Simulation summary

Calculations on SrMg2Ge2O7 (Cmcm) with DFT (r2SCAN) yield a density of 3.76 g/cm³, an energy above competing phases of 46 meV/atom and a cohesive energy of 5.24 eV/atom. With DFT (r2SCAN), we obtain for Sr3IrN3 (P63/m) a density of 6.08 g/cm³, a cohesive energy of 4.50 eV/atom and a states at Fermi level of 0.466 per eV per atom. With r2SCAN+rVV10, we obtain for RbHSe (Pmc21) a density of 3.75 g/cm³, an energy above competing phases of -94 meV/atom and a cohesive energy of 2.80 eV/atom. With DFT (r2SCAN), we obtain for IrKS₂ (R3̄m, #166) a density of 6.14 g/cm³ and a cohesive energy of 4.35 eV/atom. Calculations on Rb2SnF6 (Fm-3m) with DFT (r2SCAN) yield a density of 4.03 g/cm³, an energy above competing phases of 34 meV/atom and a cohesive energy of 4.08 eV/atom. Calculations on PtGeS (P213) with DFT (r2SCAN) yield a density of 9.69 g/cm³, an energy above competing phases of 18 meV/atom and a cohesive energy of 4.83 eV/atom. Calculations on NaBC (P6₃/mmc, #194) with DFT (r2SCAN) yield a density of 2.68 g/cm³, an energy above competing phases of 24 meV/atom and a cohesive energy of 5.08 eV/atom. Calculations on Rh₃YB₂ (P6/mmm, #191) with DFT (r2SCAN) yield a density of 8.86 g/cm³, an energy above competing phases of 3 meV/atom, a cohesive energy of 6.22 eV/atom and a states at Fermi level of 0.37 per eV per atom. With r2SCAN+rVV10, we obtain for CuBaSeF (P4/nmm, #129) a density of 6.19 g/cm³, an energy above competing phases of -31 meV/atom and a cohesive energy of 4.76 eV/atom. With DFT-PBEsol, we obtain for AuYbSb (P6₃mc, #186) a density of 11.75 g/cm³ and a states at Fermi level of 0.21 per eV per atom. Calculations on ThPrB₄C₄ (P4/m, #83) with DFT (r2SCAN) yield a density of 6.88 g/cm³, an energy above competing phases of 13 meV/atom and a states at Fermi level of 0.26 per eV per atom. When BaO (Fm-3m) is measured, the density is 5.992 g/cm³ and the cohesive energy is 983 kJ/mol (298.15 K, enthalpy of atomisation at 298 K). Calculations on NiAs-type BaO (P6₃/mmc, #194) with DFT (r2SCAN) yield a density of 6.20 g/cm³, an energy above competing phases of 15 meV/atom and a cohesive energy of 5.18 eV/atom. With r2SCAN+rVV10, we obtain for PtTe (P6₃/mmc, #194) a density of 12.39 g/cm³, an energy above competing phases of 184 meV/atom, a cohesive energy of 4.50 eV/atom and a states at Fermi level of 0.56 per eV per atom. With r2SCAN+rVV10, we obtain for NaNbTe2 (P63/mmc) a density of 6.15 g/cm³, an energy above competing phases of -1 meV/atom and a cohesive energy of 3.99 eV/atom. When AgI (phase not stated) is measured, the cohesive energy is 109 kcal/mol (four-coordinate structure). When AgI (β) is measured, the density is 5.67 g/cm³ (β form or βγ mixture at ordinary temperature). With r2SCAN+rVV10, we obtain for AgI (P6₃/mmc, #194) a density of 6.89 g/cm³, an energy above competing phases of 23 meV/atom and a cohesive energy of 2.56 eV/atom. With r2SCAN+rVV10, we obtain for In₂PdMg₂ (I4/mmm, #139) a density of 6.35 g/cm³, an energy above competing phases of 35 meV/atom, a cohesive energy of 3.03 eV/atom and a states at Fermi level of 0.31 per eV per atom. With r2SCAN+rVV10, we obtain for Hg2Zn2(SO4)3 (C2) a density of 5.53 g/cm³, an energy above competing phases of 21 meV/atom and a cohesive energy of 3.94 eV/atom. Experimentally, GeAs (C2/m) has a density of 5.37 g/cm³ (SiAs type, directly measured density). Calculations on monoclinic GeAs (C2/m) with optB86b-vdW yield a density of 5.23 g/cm³ and an energy above competing phases of -11 meV/atom. Calculations on AlLuLi₂C₂ (P3m1, #156) with r2SCAN+rVV10 yield a density of 6.21 g/cm³, a cohesive energy of 4.65 eV/atom and a states at Fermi level of 0.006 per eV per atom. Calculations on CaCuSi (P63/mmc) with r2SCAN+rVV10 yield a density of 3.67 g/cm³, an energy above competing phases of 20 meV/atom, a cohesive energy of 4.14 eV/atom and a states at Fermi level of 0.59 per eV per atom. Calculations on CuNiH₂ (R3̄m, #166) with DFT (r2SCAN) yield a density of 7.75 g/cm³, an energy above competing phases of 58 meV/atom, a cohesive energy of 3.25 eV/atom and a states at Fermi level of 0.19 per eV per atom. Calculations on AuLi₅N₂ (P3̄m1, #164) with DFT (r2SCAN) yield a density of 4.77 g/cm³ and a cohesive energy of 3.03 eV/atom. With r2SCAN+rVV10, we obtain for SnCa (Cmcm, #63) a density of 4.41 g/cm³, an energy above competing phases of -46 meV/atom, a cohesive energy of 3.61 eV/atom and a states at Fermi level of 0.41 per eV per atom. With r2SCAN+rVV10, we obtain for CoTeSeCl₂ (Cm, #8) a density of 4.84 g/cm³, an energy above competing phases of 120 meV/atom and a cohesive energy of 3.09 eV/atom. Calculations on AgLaSeCl₂ (Cmcm, #63) with r2SCAN+D4 yield a density of 5.04 g/cm³. Calculations on BiTlSe₂ (P3m1, #156) with r2SCAN+rVV10 yield a density of 8.01 g/cm³, an energy above competing phases of 8 meV/atom and a cohesive energy of 3.07 eV/atom. Calculations on SrCaNF (R3m) with DFT (r2SCAN) yield a density of 3.91 g/cm³, an energy above competing phases of 21 meV/atom and a cohesive energy of 4.53 eV/atom. Calculations on Mg₂LiNaAs₂ (P4/nmm, #129) with r2SCAN+rVV10 yield a density of 2.98 g/cm³ and a cohesive energy of 2.91 eV/atom. Experiment gives GaCuTe2 (I-42d) a cohesive energy of 3.239 eV per atom (heat of atomization). Experiment gives GaCuTe2 (chalcopyrite, I-42d) a density of 5.99 g/cm³. Calculations on GaCuTe₂ (Pna2₁, #33) with r2SCAN+rVV10 yield a density of 6.00 g/cm³, an energy above competing phases of 10 meV/atom and a cohesive energy of 3.35 eV/atom. With r2SCAN+rVV10, we obtain for RbHIBr (R3m, #160) a density of 2.75 g/cm³, an energy above competing phases of 80 meV/atom and a cohesive energy of 2.47 eV/atom. With DFT (r2SCAN), we obtain for Sr₃Hf₃O₁₂B₂ (P6̄2m, #189) a density of 6.21 g/cm³, an energy above competing phases of 37 meV/atom and a cohesive energy of 6.94 eV/atom. With r2SCAN+rVV10, we obtain for Cs2HgBr4 (Pnma) a density of 4.76 g/cm³, an energy above competing phases of 5 meV/atom and a cohesive energy of 2.61 eV/atom.